Simulation summary

| Compound | measured | Theory | Remark | Result |
|---|---|---|---|---|
| Fm-3m Al(110) on F-43m SiGe(110) | - | r2SCAN+rVV10 with HSE06 band edges | this method failed a lab check: a barrier's change between two metals on one substrate | electron barrier 0.846 eV; hole barrier 0.162 eV |
| CdZnTe₂(100) [P4̄m2] [zincblende (110)] covered by TbHg(110) [Pm3̄m] | - | r2SCAN+rVV10 with HSE06 band edges | this method failed a lab check: a barrier's change between two metals on one substrate; 4f levels left out | electron barrier 0.414 eV; hole barrier 1.12 eV |
| ML WSSe (S side down) in contact with Y(0001) | - | r2SCAN+rVV10 with HSE06 band edges | this method failed a lab check: a barrier's change between two contacts, against spectra | electron barrier 0.581 eV; hole barrier 1.35 eV |
| interface between amorphous Ti₀.₇La₀.₃O₁.₈₅ and GaN | - | r2SCAN with hybrid band edges | a learned potential made the glass; this method failed a lab check: barrier for electrons | electron barrier 1.02 eV |
| Ni(001)/LiNbO₃(112̄0) stack | - | r2SCAN+rVV10 with HSE06 band edges | - | electron barrier 1.27 eV |
| Pb in contact with CdTe(001) | Pb on CdTe: Schottky barrier for electrons 0.68 eV (300 K, n-type; average where reported values spread) | r2SCAN with HSE06 band edges | this method failed a lab check: a barrier's change between two contacts on one III–V crystal; this method failed a lab check: a barrier's change between two nitrides or other such compounds on Si or Ge | electron barrier 0.285 eV; hole barrier 0.958 eV |
| Ag(001) on SiO2(110) (rutile structure) | Ag on SiO2 (amorphous): Schottky barrier for electrons 4.07 eV (film, SiO2 electron affinity taken as 0.9 eV, C-V) | r2SCAN+rVV10 with HSE06 band edges | - | electron barrier 3.20 eV |
| Fm-3m Cu(100) on Cmcm AgCuS(010) | - | r2SCAN+rVV10 with HSE06 band edges | this method failed a lab check: a barrier's change between two metals on one substrate | electron barrier 0.670 eV; hole barrier 0.459 eV |